Simulation summary

Q: What does r2SCAN give for PtPd3Fe4 in No. 51?
A: The site moments (Pt) is 0.41 μB.

Q: What does r2SCAN give for Zn3Mn2Ti4C3 in No. 15?
A: The volume is 12.8 Å³/atom.

Q: What does r2SCAN give for MoWO6 in No. 14?
A: The elastic constant (C46) is -0.8 GPa.

Q: What does r2SCAN give for ZrCuAgSe3 in No. 11?
A: The bulk over shear modulus is 3.58, the longitudinal sound speed is 3.02 km/s, the transverse sound speed is 1.36 km/s, the mean sound speed is 1.54 km/s, the Debye temperature is 164 K and the minimum lattice thermal conductivity is 0.41 W/(m K).

Task: estimate the r²SCAN+rVV10 result for LaKI4 in No. 10.
Answer: volume 47.1 Å³/atom

Task: estimate the r²SCAN+rVV10 result for C5H5Br3GaN in No. 14.
Answer: electrons per atom (filled shells, N 2p) 3.5, band centre from the valence band top (filled shells, N 2p) -4.84 eV, electrons per atom (filled shells, H 1s) 0.7, band centre from the valence band top (filled shells, H 1s) -5.36 eV, electrons per atom (filled shells, Ga 4s) 0.9 and band centre from the valence band top (filled shells, Ga 4s) -6.85 eV

Q: What does r2SCAN give for BaSi2O2N2 in No. 36?
A: The quadrupole coupling size (N) is 1.79 MHz and the highest NQR line (N) is 1.38 MHz.

Q: What does r²SCAN+rVV10 give for Rh2BiTe2 in No. 194?
A: The bulk modulus is 67 GPa.

Q: What does r²SCAN+rVV10 give for C6H10N3O11P2Tb in No. 15 (remark: 4f levels left out)?
A: The energy above hull is 304 meV/atom and the density is 2.55 g/cm³.

Q: What does HSE06 give for RhAuZn in P63/mmc?
A: The calculated band gap with spin-orbit coupling is 0.00 eV.

Task: estimate the r2SCAN result for Pd2TlS3 in No. 164.
Answer: electrons per atom (filled shells, Tl 6s) 1.9, band centre from the valence band top (filled shells, Tl 6s) -4.81 eV, electrons per atom (filled shells, Tl 6p) 1.0, electrons per atom (filled shells, Pd 4d) 8.8, band centre from the valence band top (filled shells, Pd 4d) -3.19 eV and electrons per atom (filled shells, S 3p) 4.5

Q: What does r2SCAN give for Nb3Cr8Al in R3m?
A: The resistivity times mean free path along worst axis is 21.4 ×10⁻¹⁶ Ω m².

Task: estimate the r2SCAN result for Co3Nd2Ge5 in No. 72.
Answer: net moment without 4f moments 0.91 μB per formula unit, magnetisation without 4f moments 0.063 T and spin polarisation at Fermi level percent without 4f moments -12

Task: estimate the r²SCAN+rVV10 result for CrTb8Te13Cl in No. 36.
Answer: mean Bader charge (Tb) 1.75 e, mean Bader charge (Cr) 1.04 e, mean Bader charge (Te) -1.10 e and mean Bader charge (Cl) -0.81 e

Q: What does r²SCAN+U shifted to the HSE06 gap give for VTi6O12 in No. 2?
A: The refractive index at long wavelengths is 2.61, the electronic permittivity is 6.82, the refractive index at 589 nm is 2.25, the birefringence at long wavelengths is 0.237, the birefringence at 589 nm is 0.446 and the onset of direct absorption at 1 per μm is 1.16 eV.

Task: estimate the r2SCAN result for Bi2Zr6Mg in No. 189.
Answer: colour CIELAB (L*) 76, colour CIELAB (a*) 2, colour CIELAB (b*) 5 and colour CIELAB (C*) 6

Task: estimate the HSE06 result for Cu2Pd9Te in No. 123.
Answer: sizes of the largest moments within atomic spheres (Pd) 0.38 μB

Task: estimate the r2SCAN result for Nb3V in Fm-3m.
Answer: absorption of a small sphere in water (400 to 700 nm) 12 μm²/μm³ and absorption of a small sphere in water (700 to 1350 nm) 3.9 μm²/μm³

Task: estimate the r²SCAN shifted to the HSE06 gap result for Li4Hf3S8 in R-3m.
Answer: refractive index at long wavelengths 2.48, electronic permittivity 6.16, refractive index at 589 nm 2.78, birefringence at long wavelengths 0.244, birefringence at 589 nm 0.472 and onset of direct absorption at 1 per μm 2.21 eV

Q: What does r²SCAN shifted to the HSE06 gap give for monoclinic Sm2SiO4Te?
A: The refractive index at long wavelengths is 2.26, the electronic permittivity is 5.11, the refractive index at 589 nm is 2.39, the birefringence at long wavelengths is 0.170, the birefringence at 589 nm is 0.224 and the onset of direct absorption at 1 per μm is 3.24 eV.

Q: What does r2SCAN give for olivine-type ScLiSiO4?
A: The elastic constant (C11) is 208 GPa, the elastic constant (C12) is 67.7 GPa, the elastic constant (C13) is 60.0 GPa, the elastic constant (C22) is 221 GPa, the elastic constant (C23) is 56.1 GPa and the elastic constant (C33) is 223 GPa.

Q: What does r²SCAN+rVV10 give for C10H12N2O6S2 in No. 14?
A: The hole mass (along c) is 0.86 m_e and the hole mass (along b) is 2.7 m_e.

Task: estimate the r2SCAN result for Ca4Cu2Au5 in P2/m.
Answer: permittivity at 633 nm (ε1) -7.0 and permittivity at 633 nm (ε2) 12

Task: estimate the r2SCAN result for Ni2Np in No. 227.
Answer: mean Bader basin volume (Np) 18.9 Å³ and mean Bader basin volume (Ni) 12.9 Å³

Q: What does r²SCAN+rVV10 give for Ag2Ca3Br8 in No. 12?
A: The volume is 30.5 Å³/atom.

Q: What does r2SCAN give for 193Ir Mössbauer spectroscopy of AlInIr2 in No. 123?
A: The isomer shift against Ir metal (Ir) is -0.85 mm/s.

Task: estimate the HSE06 result for TaUBaO6 in No. 163.
Answer: calculated least direct gap 3.59 eV

Q: What does r2SCAN give for Y6Co2Zn in Immm?
A: The mean Bader charge (Y) is 1.03 e, the mean Bader charge (Co) is -1.97 e and the mean Bader charge (Zn) is -2.25 e.

Task: estimate the r2SCAN result for Ti3HfSi4 in No. 6.
Answer: interband ε2 (0.5 eV) 72, interband ε2 (0.75 eV) 47, interband ε2 (1 eV) 39, interband ε2 (1.25 eV) 31, interband ε2 (1.5 eV) 26 and interband ε2 (2 eV) 18

Task: estimate the r2SCAN result for Ga5Ag3La2 in No. 72.
Answer: plasma frequency 3.75 eV, rms Fermi velocity 5.17 ×10⁵ m/s, resistivity times mean free path 19.4 ×10⁻¹⁶ Ω m², lowest plasma frequency 3.37 eV, highest plasma frequency 4.22 eV and resistivity times mean free path along best axis 16.2 ×10⁻¹⁶ Ω m²

Q: What does r2SCAN give for Ca3LiP2H in No. 62?
A: The electron effective mass is 1.20 m_e.

Q: What does r2SCAN give for Cu3Pt2Sr in No. 191?
A: The field gradient Vzz (Sr) is 11.5 ×10²¹ V/m², the field gradient's asymmetry (Sr) is 0.00, the quadrupole coupling size (Sr) is 84.8 MHz, the highest NQR line (Sr) is 14.1 MHz, the field gradient Vzz (Cu) is 5.49 ×10²¹ V/m² and the field gradient's asymmetry (Cu) is 0.11.